Calculated properties

r²SCAN+rVV10 predicts that tetragonal HfTi4N4 (space group I4/m) has a theoretical density of 7.22 g/cm3, a formation energy with respect to competing phases of 46 meV atom⁻¹, an E_coh of 6.90 eV atom⁻¹ and a DOS at the Fermi level of 0.48 per eV per atom.

HSE06 predicts that orthorhombic NaHoHf2O6 (space group Imm2) has a theoretical density of 8.36 g/cm3 and a formation energy with respect to competing phases of 53 meV atom⁻¹.